Compound; Symmetry; System; Theory; Remark; Result
Tb3Cu3Sb4; I-43d; Te on Sb's site; r²SCAN with HSE06 band edges; "further charges may be stable; 4f levels left out"; "trap level E_t − E_v (1+/0) 0.57 eV; trap depth E_c − E_t (1+/0) 0.01 eV"
SnV4O12; C2; neutral V vacancy, site 4c at 0.21 0.51 0.5, V-rich; DFT (r2SCAN); -; energy of formation 11.08 eV
Pb0.933Ag0.067Se; Fm-3m; random alloy; r²SCAN+rVV10; -; volume per atom 28.2 A^3/atom
B1 AlN (210); -; AlN termination above AlN; DFT (r2SCAN); -; "offset of the empty surface band minimum below the bulk CBM 2.48 eV; scalar surface stress ½ Tr f (positive if tensile) 2.3 N/m"
monoclinic ScWN3; P21/m; Sc self-interstitial; r²SCAN with HSE06 band edges; further charges may be stable; photoluminescence linewidth at room temperature for recombination of a valence-band hole with the defect in charge state +2 0.34 eV
monoclinic Ca2Bi2O2S3 (001); C2/m; a half layer of S termination above Bi, from the bulk band edges; hybrid DFT (HSE06); -; electron affinity (EA) 3.01 eV
tetragonal Ga4SnSb2Se; I-42m; Ga vacancy; DD-RSH-CAM; -; "trap level E_t − E_v (1-/2-) 0.64 eV; trap depth E_c − E_t (1-/2-) 0.11 eV"
hexagonal BaGeTeO6; P-6c2; Te self-interstitial; r²SCAN with HSE06 band edges; -; "number of unpaired spins in charge state +4 0.00; number of unpaired spins in charge state +3 1; number of unpaired spins in charge state +2 0.00; number of unpaired spins in charge state +1 1; number of unpaired spins in charge state 0 0.00"
NiBi; Cmcm; neutral Ni vacancy, Ni-rich; DFT (r2SCAN); -; energy of formation -0.33 eV
tetragonal MgZnTe2; P-4m2; Te vacancy; r²SCAN+rVV10 with HSE06 band edges; further charges may be stable; "zero-phonon line for hole capture in charge state +1 1.28 eV; relaxation energy for hole capture in charge state +1 1.14 eV; avg. phonon energy (h⁺ capture at q = +1) 18 meV; Huang–Rhys factor (lower bound) for hole capture in the +1 charge state 64.2; classical barrier for nonradiative hole capture in charge state +1 0.00 eV"
HfSiO4; I41/amd; Ti on Si's site; hybrid DFT (HSE06); -; "zero-phonon line for hole capture in charge state -1 5.45 eV; relaxation energy for hole capture in charge state -1 1.19 eV; avg. phonon energy (h⁺ capture at q = -1) 92 meV; Huang–Rhys factor (lower bound) for hole capture in the -1 charge state 12.8; classical barrier for nonradiative hole capture in charge state -1 3.83 eV; emission peak energy for radiative hole capture in charge state -1 4.26 eV"
orthorhombic Mn3Si (010); Pmmn; a half layer of Mn termination above MnSi; DFT (r2SCAN); -; surface energy per unit area 1.88 J m⁻²
monoclinic Mg3Te2Se; Cc; Li-on-Mg substitution, Wyck. 4a, frac. coords. 0 0.07 0, most defect-favoring growth limit; r²SCAN+rVV10 with HSE06 band edges; further charges may be stable; defect formation energy with E_F halfway between the VBM and CBM 0.30 eV
ferroelectric orthorhombic HfO2; -; In-on-Hf substitution; r²SCAN with HSE06 band edges; further charges may be stable; "ZPL energy for electron capture by the 0 charge state 5.26 eV; relaxation energy for electron capture in charge state 0 1.10 eV; mean phonon energy ħω for electron capture at q = 0 50 meV; Huang–Rhys factor S (lower bound, electron capture, q = 0) 22.0; classical ΔE_b for nonradiative electron capture at charge 0 3.91 eV; PL peak position for radiative electron capture by the 0 charge state 4.16 eV"
monoclinic HfZrO4; Pc; Sr–La complex (Sr_Hf–La_Hf), long-range-ordered alloy; DFT (r2SCAN); -; "E_b for La_Hf^× + Sr_Hf^× ⇌ (La_Hf–Sr_Hf)^× (energy released on pairing) 0.19 eV; E_b for La_Hf′ + Sr_Hf′′ ⇌ (La_Hf–Sr_Hf)′′′ (energy released on pairing) -0.45 eV"
rhombohedral HgCd3Cl8; R-3m; Cd self-interstitial; hybrid DFT (HSE06); further charges may be stable; "trap level E_t − E_v (2+/1+) 2.89 eV; trap depth E_c − E_t (2+/1+) 0.89 eV; trap level E_t − E_v (1+/0) 3.29 eV; trap depth E_c − E_t (1+/0) 0.49 eV"
rhombohedral In6IrO12 (10-11); R-3; InO2 termination above In; DFT (r2SCAN); -; atom-projected moment m of the Ir atoms closest to the surface 1.07 Bohr magnetons
trigonal SrCa2O3; P-3m1; H in an interstitial position; hybrid DFT (HSE06); -; "trap level E_t − E_v (1+/1-) 3.55 eV; trap depth E_c − E_t (1+/1-) 1.45 eV"
γ′-Ni3Al (110); -; a half layer of Ni termination above NiAl; DFT (r2SCAN); -; atom-projected moment m of the Ni atoms closest to the surface 0.47 Bohr magnetons
trigonal MgHg4S5 (10-10); P3m1; Mg2Hg3S5 termination above Hg5S5, from the bulk band edges; hybrid DFT (HSE06); -; electron affinity (EA) 5.33 eV
La3ZnAlS7; P63; Al vacancy; r²SCAN with HSE06 band edges; further charges may be stable; "number of unpaired spins in charge state +3 0.00; number of unpaired spins in charge state +2 1; number of unpaired spins in charge state +1 0.00; number of unpaired spins in charge state -1 0.00; number of unpaired spins in charge state -3 0.00"
chalcopyrite CuBSe2; I-42d; -; DFT (r2SCAN); -; "E_above_hull 42 meV atom⁻¹; energy of cohesion 3.97 eV per atom; mass density 5.71 g cm⁻³"
rhombohedral Ti3N (0001); R-3c; a half layer of N termination above 3 Ti; DFT (r2SCAN); -; scalar surface stress ½ Tr f (positive if tensile) 0.9 N/m
marcasite-type RuP2; Pnnm; (010) surface, ending in P over Ru, from the bulk band edges; hybrid DFT (HSE06); -; electron affinity (EA) 5.09 eV
monoclinic Sr3W2O9 (001); C2/c; Sr termination above 3 O; DFT (r2SCAN); -; scalar surface stress ½ Tr f (positive if tensile) -0.5 N/m
orthorhombic Y2HfO5 (110); Cmcm; 2 O termination above O, from the bulk band edges; DFT (r2SCAN); -; ionisation energy 6.13 eV
U2Ti; P6/mmm; (10-11) surface, ending in U over Ti; DFT (r2SCAN); -; surface energy per unit area 2.02 J m⁻²
monoclinic AgPtF5 (010); C2/c; 2 F termination above Ag; DFT (r2SCAN); -; F surface-atom displacement along the outward normal, referenced to the slab center -0.06 Å
SrSnF6; Fm-3m; Sb on Sn's site; r²SCAN with HSE06 band edges; -; "zero-phonon line for hole capture in charge state 0 5.56 eV; relaxation energy for hole capture in charge state 0 1.96 eV; avg. phonon energy (h⁺ capture at q = 0) 68 meV; Huang–Rhys factor (lower bound) for hole capture in the 0 charge state 28.7; classical barrier for nonradiative hole capture in charge state 0 1.65 eV; emission peak energy for radiative hole capture in charge state 0 3.60 eV"
monoclinic MgSiAsP (010); Cc; P termination above Si, from the bulk band edges; hybrid DFT (HSE06); -; ionisation energy 5.72 eV
hexagonal Pd3B (0001); P6322; 3 Pd termination above B and, on the other side, B termination above 3 Pd; DFT (r2SCAN); -; "average surface formation energy 1.51 J m⁻²; tensile surface stress averaged over both faces and all in-plane directions 1.3 N/m"
ZB GaAs; -; vacancy–Zn complex (V_Ga–Zn_Ga); hybrid DFT (HSE06); "Zn_Ga–v_Ga can rearrange into a lower defect; v_Ga can rearrange into a lower defect"; "E_b for Zn_Ga′ + V_Ga′ ⇌ (Zn_Ga–V_Ga)′′ (energy released on pairing) -0.09 eV; E_b for Zn_Ga′ + V_Ga′′ ⇌ (Zn_Ga–V_Ga)′′′ (energy released on pairing) -0.35 eV; E_b for Zn_Ga′ + V_Ga′′′ ⇌ (Zn_Ga–V_Ga)′′′′ (energy released on pairing) -0.84 eV"